[DFT-r2SCAN] cubic Nb3Ir(221) slab (space group Pm-3n): specific surface energy = 2.93 J/m²
[DFT-r2SCAN] tetragonal Ba2In7Ge(112) slab (space group P-4m2) (remark: on (112), N next to Ba and In, H to Ba and Ge): r2SCAN E_act for NH3_ads dissociation = 1.59 eV, kinetic barrier to dissociative adsorption of NH3 gas with the r2SCAN meta-GGA = 0.88 eV, NH3 dissociation TS energy (r2SCAN) = 0.878 eV